Calculated properties

BaO2 (C2/m); r²SCAN; average distance from the Ba site to its 8 nearest neighbors: 2.768 Å
barium diselenide (C2/c); HSE06; average distance from the Ba site to its 8 nearest neighbors: 3.355 Å